Simulation summary

At the DFT-LDA level, Ir3Au [P4/mmm] (remark: doubtful: it includes the strain energy of another functional's geometry) shows a total energy with respect to the I4/mmm structure of -152.7 meV atom⁻¹. According to TM, SnSe [P63mc, hexagonal] has a total energy with respect to the I4/mmm structure of 162.9 meV atom⁻¹. At the DFT (PBEsol) level, CaO2 [I41/amd, tetragonal] shows a total energy with respect to the I4/mmm structure of 669.9 meV atom⁻¹. At the r2SCAN+rVV10 level, CaNi2Sb2 [C2/m] (remark: doubtful: it includes the strain energy of another functional's geometry) shows a total energy with respect to the I4/mmm structure of -12.33 meV atom⁻¹.